First-principles data

Formula	Space group	Functional	Remark	Energy of formation [eV per atom]
Ti4Ga3Al	Pmm2	PET-OMat-S (machine-learned potential)	-	-0.42
CoFeHf2	P4/mmm	rMS-RPBEl	doubtful: it includes the strain energy of another functional's geometry	-0.40